First-principles data

SevenNet-0 (machine-learned potential) predicts that TaTiCo4Al10 (space group C2/m) has a bulk modulus of 162 GPa.
GGA-PBEsol gives rhombohedral Sb (space group R-3m) a bulk modulus of 42 GPa. Experimentally, Sb (R-3m) has a bulk modulus of 42 GPa (298 K).
MACE-MPA-0+D3(BJ) (machine-learned potential) predicts that InSiCN (space group P3m1) has a bulk modulus of 168 GPa.
GGA-PBEsol predicts that In4AsSb3 (space group I-42m) has a bulk modulus of 46 GPa.
SevenNet-0 (machine-learned potential) predicts that hR24-WB3 (space group R-3m) has a bulk modulus of 287 GPa.
PET-OMat-S (machine-learned potential) gives PdV4Ta4 (space group Cm) a bulk modulus of 183 GPa.
GGA-PBEsol gives InZrSb2 (space group Amm2) a bulk modulus of 81 GPa.
PET-OMAD-S (machine-learned potential) predicts that La2AuAl6Ge4 (space group R-3m) has a bulk modulus of 76 GPa.